Q: What does r2SCAN meta-GGA give for one impact of a neutral 25 eV Ar atom on bare (0001) surface of β-Si3N4 in a reconstructed form (incident along the surface normal, impact point 0.1 Å from the centre of the widest gap among the topmost atoms, path 0.24 Å from N at 1.7 Å below the top and 1.54 Å from Si at 1.9 Å below the top, substrate at 0 K, snapshot at maximum force on the projectile) (remark: not checked against measurements; one trajectory, not a mean)?
A: The relative potential energy (reference: substrate at rest, projectile far from the surface) is 10.21 eV.

Task: estimate the PBEsol on r²SCAN geometries result for one impact of a neutral 50 eV Ar atom on surface-fluorinated monoclinic HfO2(-111) (F areal density 18.3 nm⁻²) (incident along the normal, on a line that passes 1.88 Å from F 1.8 Å above the top and 1.18 Å from F 1.2 Å above the top, slab at 0 K, at the moment of the greatest force on the projectile) (remark: not checked against measurements; one trajectory, not a mean).
Answer: relative potential energy (reference: substrate at rest, projectile far from the surface) 17.54 eV